DFT results

With HSE06, we obtain for a substitutional vanadium impurity at the Si site in 4H-SiC [P6$_{3}$mc] (site 2a, first coordination shell 4 × C, average site–C distance 1.88 Å) (remark: this method missed its lab check on levels) a zero phonon line (hole capture at charge -1) of 1.95 eV, a relaxation energy (hole capture at charge -1) of 0.39 eV, a mean phonon energy (hole capture at charge -1) of 92 meV, a lower bound on the Huang Rhys factor (hole capture at charge -1) of 4.3, a classical barrier to nonradiative capture (hole capture at charge -1) of 1.52 eV and an emission peak if radiative (hole capture at charge -1) of 1.55 eV.

Calculations on SiHF$_{2}$–GeH$_{3}$ in aqueous solution (starting species, no attack yet on the dash-marked bond) with B3LYP-D4/C-PCM yield a Si-Ge distance (bond to the leaving group) of 2.385 Å.

With PBEsol, we obtain for the band of the symmetric Si-C stretch of CH3 bonded to Si (mixed with the rock of CH3 bonded to Si; motion of the slab's own bonds; one mode per cell) on amorphous SiO2 with 4.1 Si-CH3 per nm² (1.5 nm² cell) (remark: such values missed their lab check in r2SCAN+rVV10; one small patch, and a learned potential made the glass; less sure, as it couples to atoms that were held) a harmonic wavenumber of 677 cm-1.

Calculations on subsurface N_i in Ir(111) (N adlayer at 5.2 at./nm² (3 at./cell), most weakly held atom buried at its energetically preferred site 2.15–4.3 Å down, rest of the layer still on the surface) with BEEF-vdW on rescaled rev-vdW-DF2 geometries (remark: the same calculation in rev-vdW-DF2 missed its lab check on pure metals; reference state: metastable, as a structure with two adatoms bonded lies lower) yield an energy relative to N on the surface of 2.68 eV.